formula & symmetry & case & theory & remark & result \\
\hline
bare tetragonal SrTiO3(001), TiO2-ended & - & ordered monolayer of the sulfonic acid C12H26O3S (R-SO3H → RSO3* + H*, R = dodecyl, H* on a surface anion), surface density 2.2 molecules per nm², 2 in each cell & rev-vdW-DF2 & not checked against measurements & reaction energy per molecule (from the uncoated surface and the gas, negative if favourable) -3.48 eV; reaction energy per area (from the uncoated surface and the gas, negative if favourable) -7.7 eV/nm² \\
Ir & Fm-3m & Rh on Ir's site at the 1/2⟨110⟩ edge dislocation, Burgers vector 1/2⟨110⟩, line along ⟨112⟩, glide plane (111), one defect per 9.4 Å of line & PBEsol & the same calculation in r2SCAN missed its lab check in other metals & binding energy to the dislocation (positive if they attract) 0.11 eV \\
reaction Ni(Me-amd)2(g) + Al(C2H5)3(g) → Ni(s) + Al(Me-amd)(C2H5)2(g) + CH3NC(CH3)NCH2(g) + C2H6(g) & - & Me-amd: N,N'-dimethylacetamidinate & rev-vdW-DF2 & this method missed its lab check, putting depositions too far uphill & electronic reaction energy -1.85 eV; reaction free energy with each gas at 1 bar (200 °C) -2.51 eV; reaction free energy with each gas at 1 bar (300 °C) -2.64 eV; reaction free energy with each gas at 1 bar (400 °C) -2.77 eV \\
monoclinic hafnium oxide & - & Hf-site Al adjacent to Hf-site Ta (Al_{Hf}–Ta_{Hf}), +1 charge state, S = 1/2, symmetry close to C1 & PBEsol on HSE06 geometries & a lower, rearranged state exists & net spin on all the Al atoms -0.01 electrons; net spin on all the Hf atoms -0.03 electrons; net spin on all the O atoms 1.04 electrons; net spin on all the Ta atoms 0.00 electrons \\
β-Ga2O3:V (C2/m) with [V] = 3.2×10²¹ cm⁻³ (8.33% of the Ga sites) & - & charge-neutral periodic doping, site bonded to 6 oxygen atoms, cell fixed to the undoped r2SCAN lattice, no spin-orbit interaction & HSE06 on r²SCAN geometries & not checked against measurements & calculated mean energy of the second-lowest majority-spin impurity band in the gap (above the valence band edge) 1.68 eV; calculated bottom of the second-lowest majority-spin impurity band in the gap (above the valence band edge) 1.63 eV; calculated top of the second-lowest majority-spin impurity band in the gap (above the valence band edge) 1.73 eV; filling of the second-lowest majority-spin impurity band in the gap 100 %; share on V of the second-lowest majority-spin impurity band in the gap 80 %; share on V's neighbors of the second-lowest majority-spin impurity band in the gap 13 % \\
amorphous In-Ga oxide (In:Ga = 1:5) & - & O atom (neighbours Ga at 1.83 Å (which has 4 O), Ga at 1.87 Å (3 O), Ga at 1.95 Å (5 O); 3.24 Å from the defect) at an O vacancy holding one H (charge 0; as H on metal; the missing O was bonded to 3 Ga; nearest metals Ga at 1.9 Å, Ga at 1.9 Å, Ga at 2.5 Å, Ga at 3.3 Å and Ga at 3.5 Å) & r2SCAN & not checked against measurements; a learned potential made the glass; this form is never the stable one in HSE06 & isotropic ¹⁷O hyperfine coupling -57.7 MHz; principal ¹⁷O hyperfine value (smallest in size) -48.6 MHz; principal ¹⁷O hyperfine value (middle in size) -49.0 MHz; principal ¹⁷O hyperfine value (largest in size) -75.6 MHz \\
TS3 structure on the Mo–O cleavage pathway of MoO2(OH)-OMoO2OH (a molecular model of MoO3) reacting with H3PO4 in water & - & no further explicit waters, etchant at 1 mol/L, a path on which the metal first binds the new group; at this point: Mo-O breaks & ωB97M-V/SMD//B3LYP-D4 & - & intrinsic atomic orbital charge on the central Mo 1.96 e; intrinsic atomic orbital charge on the leaving O -0.79 e \\
Cl on O's site in amorphous Ga-Zn oxide (Ga:Zn = 5:1) & - & Fermi level at the conduction band minimum, against ½Cl2 and ½O2 & r2SCAN & a learned potential made the glass; not checked against measurements & standard deviation over sites of the formation energy (charge +1) 0.55 eV; standard deviation over sites of the formation energy (charge -1) 0.81 eV \\